Compound  Symmetry  Functional  DOS near E_F (about ±0.4 eV) [states/eV per atom]
HfCuAl2  #123  optB88-vdW  0.363